First-principles data

Measurements on undoped In0.5Ga0.5As (alloy, F-43m) find a band gap of 0.75 eV. An aluminum atom occupying an indium lattice site (AlIn) (site 1 of 2) in ordered In0.5Ga0.5As [#25] (1 out of 6) was studied in r2SCAN+D3(BJ), where its theoretical largest spacing between adjacent energy levels near the Fermi level equals 0.596 eV and its theoretical E_gap (HOMO-LUMO) equals 0.596 eV.
Within LDA, a nanosheet of mercuric bromide [#164] (3 monolayers) is found to have an ionization potential (IP) of 7.12 eV.
Within PET-OMat-S (machine-learned potential), MgLaNi2P2 [#164] is found to have an average volume per atom of 16.1 Å^3/atom.
the LaNiSb (11-20) surface [#194] (8.7 Å thin film) was studied in r2SCAN, where its ⟨dNN⟩ equals 2.654 Å, its z_max − z_min of the slab's atomic positions equals 7.131 Å and its shortest interatomic distance d_min equals 2.495 Å.
Within optPBE-vdW, the (100) surface of Cs2VOF5 [I4mm] (12.4 Å film) (remark: doubtful: it includes the strain energy of another functional's geometry) is found to have a surface energy of 0.25 J m⁻².
Neutral boron at an interstitial site (B_i) in Pd2CuIn [#123] (supercell size: 32 atoms, reference: pure elements) was studied in PET-OMAD-S (machine-learned potential), where its formation enthalpy equals 0.28 eV.
the SrV3O8 (110) surface [#12] (9.3 Å thin film) was studied in LDA (remark: doubtful: it includes the strain energy of another functional's geometry), where its surface energy equals 1.18 J m⁻².
2H-TaSe2 [P63/mmc] was studied in LDA, where its electronic density of states near the Fermi level (within about 0.4 eV) equals 0.665 states/eV per atom.